Calculated properties

* Sn3SiO8 [Immm]: DFT-r2SCAN hole eff. mass (directional harmonic avg.) 1.412 m0
* InAlAsSb [R3m], Ge substituting for Al, 1 in 7: DFT-PBEsol density of states within about 0.4 eV of the Fermi energy 0.146 states/eV per atom
* Ti-Al compound TiAl [P-6m2], (11-20) slab, 5.7 Å thick film: DFT-r2SCAN (remark: doubtful: it includes the strain energy of another functional's geometry) γ_surf 1.56 J m-2
* Ti3CN2 [P21/m], (100) slab, 15.7 Å thick film: DFT (LDA) WF 4.04 eV
* Nb2As3P [C2/m]: MACE-MPA-0 (machine-learned potential) average volume per atom 17.6 Å3/atom
* Al3PAs2 [Imm2], (010) slab, 12.0 Å thick film: LAK theoretical E_gap 1.69 eV
* In3Ga2P2As3 [Imm2]: LAK hole eff. mass (directional harmonic avg.) 0.181 m0
* Rh5PtB6 [R32], neutral B interstitial, 24-atom cell, from the pure elements: DFT-PBE (remark: doubtful: it includes the strain energy of another functional's geometry) defect formation enthalpy ΔH_f 3.45 eV
* HfTaTe4 (hafnium tantalum telluride) [P2/m]: DFT-PBEsol theoretical E_gap 0.00 eV
* Cs2PbGeCl6 [Fm-3m]: DFT-PBE hole eff. mass (directional harmonic avg.) 0.162 m0, arithmetic mean of the Voigt and Reuss shear moduli 11.57 GPa, E_VRH 29.97 GPa, highest phonon frequency at q = 0 for the cell used in the calculation 244.9 cm^-1, Poisson's ratio ν_H in the Hill approximation 0.295, v_L (polycrystal) 3.274 km/s
* graphite (C) [P63/mmc], neutral C vacancy (site 2 of 2), 36-atom cell: DFT-PBE (remark: doubtful: the moment doesn't fit the electron count, so bands are partly filled on this k-mesh) total spin magnetic moment of the cell 1.561 Bohr magnetons, maximum atom-resolved spin moment 0.160 Bohr magnetons
* MoTe2, As substituting for Te in a sheet, 12.5% As: DFT-HSE06 (remark: doubtful) VBM depth below vacuum 5.41 eV
* SnGeO4 [P21/c], (010) slab, 4.9 Å thick film: HSE06@PBE theoretical smallest direct gap 2.790 eV
* Ni-Sn compound Ni3Sn [P63/mmc], (0001) slab, 10.5 Å thick film: PET-OMat-S (machine-learned potential) γ_surf 1.40 J m-2
* WMo3Te8 (tungsten molybdenum telluride) [Pmm2], neutral Te vacancy (V(Te)) (site 2 of 4), supercell of 24 atoms: rev-vdW-DF2 theoretical largest gap near E_F 0.295 eV, theoretical gap between the highest occupied and lowest unoccupied levels 0.295 eV
* Ta2Mo2AsP3 [Cm], (010) slab, 6.6 Å thick film: r²SCAN+SOC (remark: doubtful: it includes the strain energy of another functional's geometry) γ_surf 2.46 J m-2
* bixbyite In2O3 [Ia-3], Cd substituting for In (site 2 of 2), 1 in 16: DFT-PBE lattice parameter a 10.32 Å, average distance from the impurity site to the 6 nearest atoms 2.296 Å, per-atom volume change ΔV/V_0 0.574 %
* Sn6Ge8Si5C [Pm]: DFT-PBEsol calculated density 4.982 g/cc, average nearest-neighbour interatomic distance 2.427 Å, lattice parameter a 7.071 Å, cell length b 4.079 Å, cell length c 16.87 Å, lattice parameter β (conventional cell) 98.04 deg
* Pb2SeS, sheet: revTPSS hole eff. mass (directional harmonic avg.) 0.154 m0
* NiS, (001) film, about 14 Å thick, with O for the outermost S: DFT-PBEsol total magnetic moment per atom 0.40 Bohr magnetons per atom
* SiGe5C6 [P31m]: DFT-PBEsol bulk modulus B 192 GPa
* NaLiTa2O6 [R3]: DFT-PBEsol theoretical E_gap 3.29 eV
* CaCdSn [P31m], neutral Sn vacancy (next to 6 Ca and 3 Cd), 27-atom cell, from the pure elements: DFT (LDA) defect formation enthalpy ΔH_f 1.90 eV
* Sn2Ge2SeTe3 [Cm], (010) slab, 6.5 Å thick film: RPBE theoretical smallest direct gap 0.889 eV
* WMoS2Se2 [P3m1], neutral S-on-W antisite (S(W)), supercell of 24 atoms: DFT-HSE06 (remark: doubtful: the step to a band edge, which was taken from another method's bands, may not hold here) theoretical gap between the highest occupied and lowest unoccupied levels 0.000 eV
* Nb2WMoS8 (niobium tungsten molybdenum sulfide) [Pmm2], Ga on the Nb site (Ga(Nb)) (site 1 of 2), site fraction 1/8: r²SCAN+D3(BJ) lattice parameter a 3.251 Å, cell length b 12.20 Å, cell length c 5.661 Å, average distance from the impurity site to the 6 nearest atoms 2.490 Å, per-atom volume change ΔV/V_0 0.135 %
* Co-Ni compound CoNi2 [P-3m1], (0001) slab, 12.0 Å thick film: DFT-r2SCAN (remark: doubtful: it includes the strain energy of another functional's geometry) γ_surf 1.96 J m-2
* hcp Hf [P63/mmc], (10-10) slab, 8.2 Å thick film: DFT-PBE (remark: doubtful: it includes the strain energy of another functional's geometry) γ_surf 1.85 J m-2
* InSb (indium antimonide), (110) slab, 11.7 Å thick film: HSEsol electron affinity (EA) 3.96 eV [experiment: electron affinity = 4.59 eV (single crystal, (110) face, photoelectric threshold minus gap)]
* HgS (mercury sulfide) [P63mc], (10-10) slab, 7.2 Å thick film: revTPSS VBM depth below vacuum 5.11 eV [experiment: HgS (phase not stated): ionisation energy = 5.9 eV (photoelectric threshold)]
* GeSi7 [C2/m], neutral Ge vacancy (V(Ge)), Ge-rich environment, 32 atoms per supercell: DFT (LDA) (remark: doubtful: it includes the strain energy of another functional's geometry) defect formation enthalpy ΔH_f 3.08 eV
* SrSnP (strontium tin phosphide), (001) thin film, film thickness ~9 Å, plane indexed on the ordered lattice, In replacing the outermost Sn atoms: SCAN VBM depth below vacuum 4.93 eV